GGA-PBEsol gives the neutral point defect Se(S) in Zn4S2SeTe (Pmm2) (pure-element reservoirs, 32-atom supercell) a formation energy of 0.2 eV. HSE predicts that the neutral point defect Li(i) in ordered Sc0.5In0.5N (C2/c) (pure-element reservoirs, 32-atom supercell) (remark: doubtful: it includes the strain energy of another functional's geometry) has a formation energy of 3.5 eV. GGA-PBEsol predicts that the neutral point defect V(Si) (site 6 of 12) in GeSi12C3 (P1) (pure-element reservoirs, 32-atom supercell) (remark: doubtful: it relaxed to a cell whose proportions differ from the given one's by over 8%) has a formation energy of 1.8 eV. r²SCAN gives the neutral point defect Zr(Hf) in HfZr2N3 (P-6m2) (pure-element reservoirs, 48-atom supercell) a formation energy of -0.1 eV. LDA gives the neutral point defect Ga(i) in ordered GaAs0.125Sb0.875 (Amm2) (pure-element reservoirs, 32-atom supercell) (remark: doubtful: it includes the strain energy of another functional's geometry) a formation energy of 1.4 eV. r²SCAN gives the neutral point defect V(Ga) in Ca2GaBi4 (I4/mmm) (pure-element reservoirs, 28-atom supercell) a formation energy of -0.1 eV. GGA-PBEsol gives the neutral point defect V(P) in Ca3As2P (P-62m) (pure-element reservoirs, 36-atom supercell) a formation energy of 1.9 eV. rSCAN predicts that the neutral point defect V(Sb) (site 1 of 2) in ordered AlP0.625Sb0.375 (Amm2) (pure-element reservoirs, 32-atom supercell) (remark: doubtful: it includes the strain energy of another functional's geometry) has a formation energy of 3.2 eV. r²SCAN gives the neutral point defect V(Se) (site 4 of 8) in Nb2WMoSe8 (P3m1) (pure-element reservoirs, 36-atom supercell) (remark: doubtful: it includes the strain energy of another functional's geometry) a formation energy of 3.5 eV. MS2 gives a neutral Sn vacancy (site 1 of 3) in Sn3Ge4C (P3m1) (32-atom cell, from the pure elements) (remark: doubtful: it includes the strain energy of another functional's geometry) a formation energy of 1.3 eV. SevenNet-0 (machine-learned potential) predicts that a neutral As-on-Zr antisite in ZrTiAs2 (R3m) (28-atom cell, from the pure elements) has a formation energy of 3.0 eV. r²SCAN+rVV10 gives the neutral point defect N(i) in Cr2NbMoN4 (P3m1) (pure-element reservoirs, 32-atom supercell) (remark: doubtful: the cells may be in different spin or electronic states, so their differences needn't come from the stated change) a formation energy of 1.4 eV. r²SCAN predicts that the neutral point defect V(Na) (site 3 of 3) in Na5H4F (R-3m) (pure-element reservoirs, 30-atom supercell) has a formation energy of 3.5 eV. HSE predicts that a neutral Ti vacancy (site 2 of 2) in HfTi2SiO8 (Imm2) (48-atom cell, from the pure elements) (remark: doubtful: it includes the strain energy of another functional's geometry) has a formation energy of 15.6 eV. BEEF-vdW predicts that the neutral point defect Co(Ag) in CoAgCu6 (P4/mmm) (pure-element reservoirs, 32-atom supercell) (remark: doubtful: it includes the strain energy of another functional's geometry) has a formation energy of 0.2 eV. rVV10 predicts that the neutral point defect V(Te) (next to 3 Ge) in Ge2Bi2S2Te3 (R3m) (pure-element reservoirs, 36-atom supercell) has a formation energy of 2.2 eV. GGA-PBEsol gives a neutral Pb vacancy in PbCdSn2Te4 (P2/m) (32-atom cell, from the pure elements) a formation energy of 1.2 eV. HSE predicts that a neutral Fe vacancy in Fe3Sn7 (Im-3m) (40-atom cell, Sn-rich) (remark: doubtful: it includes the strain energy of another functional's geometry) has a formation energy of 0.3 eV. GGA-PBEsol predicts that the neutral point defect Mn(Co) (site 1 of 4) in V2MnCo9 (P4/mmm) (pure-element reservoirs, 48-atom supercell) (remark: doubtful) has a formation energy of -0.3 eV. GGA-PBEsol gives the neutral point defect V(In) (4-fold site) in CdZnIn4O8 (R3m) (pure-element reservoirs, 28-atom supercell) a formation energy of 7.7 eV. LDA gives the neutral point defect V(Al) (next to 2 As and 2 Sb) in Ga2Al2AsSb3 (P1) (pure-element reservoirs, 32-atom supercell) (remark: doubtful: it includes the strain energy of another functional's geometry) a formation energy of 3.0 eV. HSE gives a neutral Zr vacancy (site 2 of 3) in Zr5Ru (P4/mmm) (24-atom cell, Zr-rich) (remark: doubtful: it includes the strain energy of another functional's geometry) a formation energy of 3.3 eV. HSE gives the neutral point defect V(Ga) (site 2 of 3) in ordered In0.25Ga0.75Sb (Pm) (pure-element reservoirs, 32-atom supercell) (remark: doubtful: it includes the strain energy of another functional's geometry) a formation energy of 3.0 eV. r²SCAN gives the neutral point defect Al(Ni) in Hf4NiAl (I422) (pure-element reservoirs, 24-atom supercell) a formation energy of 0.0 eV. HSE06+D3(BJ) predicts that a neutral Zn vacancy in ZnC (P-3m1) (36-atom cell, C-rich) (remark: doubtful: it includes the strain energy of another functional's geometry) has a formation energy of 1.1 eV. r²SCAN+D3(BJ)-ATM predicts that the neutral point defect V(Si) in lutetium pyrosilicate (P21/c) (pure-element reservoirs, 44-atom supercell) (remark: doubtful: it includes the strain energy of another functional's geometry) has a formation energy of 15.8 eV. HSE gives the neutral point defect V(Ni) (site 1 of 4) in Sc3Ni7P4 (C2/m) (pure-element reservoirs, 28-atom supercell) (remark: doubtful: it includes the strain energy of another functional's geometry) a formation energy of 1.3 eV. MACE-MPA-0+D3(BJ) (machine-learned potential) gives the neutral point defect V(Sn) (site 3 of 5) in CdSn7O8 (Amm2) (pure-element reservoirs, 32-atom supercell) a formation energy of 2.4 eV. MACE-MPA-0 (machine-learned potential) predicts that a neutral Ta vacancy (6-fold site) in Ba2Ta5O9 (P4/mmm) (32-atom cell, from the pure elements) has a formation energy of 2.5 eV. PET-OMat-S (machine-learned potential) gives the neutral point defect V(Ti) (site 1 of 2) in Ti4CuGaN2 (P-6m2) (pure-element reservoirs, 32-atom supercell) a formation energy of 3.4 eV. PET-OMat-S (machine-learned potential) gives the neutral point defect V(Pt) (next to 6 Ca and 3 Sn) in CaPtSn (P31m) (pure-element reservoirs, 27-atom supercell) a formation energy of 1.7 eV. r²SCAN predicts that the neutral point defect H(i) in ordered In0.375Ga0.625N (Cm) (pure-element reservoirs, 32-atom supercell) has a formation energy of 1.9 eV.